| Crystal | System | Method | Remark | Polarization P from ionic displacements and formal charges [μC/cm²] |
|---|---|---|---|---|
| perovskite-structured NaTaO3 | (001) film at -3% biaxial strain, space group Pna21, pseudocubic axes a ≤ b | LDA | not checked against measurements; the cell is polar, so this may be a frozen ferroelectric's response; the soft mode is very sensitive to the pseudopotentials | 9.4 |
| perovskite SrTiO3 with 4 Ca for Sr in 8 formula units | one quasi-random cell, stress-free, space group Pmm2, pseudocubic axes a ≤ b ≤ c | PBEsol | not checked against measurements; the perovskite cell's tilts and polarity may come from its cation order; the cell is polar, so this may be a frozen ferroelectric's response; omits the quantum motion that keeps real SrTiO3 non-polar; includes local shifts around the defects | 30.5 |
| rutile TiO2 supercell (12 formula units) containing 1 oxygen vacancy and 1 Mg substituting for Ti | most stable configuration found, fully relaxed, Pm symmetry, ideal rutile axes, a ≤ b | PBEsol | not checked against measurements; the cell is polar, so this may be a frozen ferroelectric's response; undoped rutile TiO2 comes out much too soft; includes local shifts around the defects | 15.7 |
| SrTiO3/BaTiO3 superlattice (perovskite structure, (111) orientation) | 2 and 2 cation planes in turn, stress-free, space group Cm, pseudocubic axes a ≤ b ≤ c | r2SCAN+rVV10 | not checked against measurements; the cell is polar, so this may be a frozen ferroelectric's response; omits the quantum motion that keeps real SrTiO3 non-polar | 18.4 |
| (Ta, N) co-doped rutile TiO2 with 1 Ta replacing Ti and 1 N replacing O in 16 formula units | lowest-energy configuration found, relaxed to zero stress, space group Cm, parent rutile axes with a ≤ b | LDA | not checked against measurements; functionals disagree on how polar it is; the cell is polar, so this may be a frozen ferroelectric's response; undoped rutile TiO2 comes out much too soft; includes local shifts around the defects | 2.4 |
| rutile-type TiO2 | (110) film clamped to the lattice of IrO2, space group Cmm2, the ideal rutile cell's axes a ≤ b | PBEsol | not checked against measurements; the cell is polar, so this may be a frozen ferroelectric's response; undoped rutile TiO2 comes out much too soft | 46.2 |
| rutile-type TiO2 | (101) film strained 25% of the way to the lattice of WO2, space group P21/c, the ideal rutile cell's axes | LDA | not checked against measurements; its symmetry isn't settled; undoped rutile TiO2 comes out much too soft | 0.0 |
| TiO2 (anatase, 8 f.u.) with Y on 1 of the Ti sites and F on 1 of the O sites | most stable configuration found, fully relaxed cell, Cm symmetry, parent anatase axes a ≤ b | LDA | not checked against measurements; functionals give different space groups; the cell is polar, so this may be a frozen ferroelectric's response; includes local shifts around the defects | 5.8 |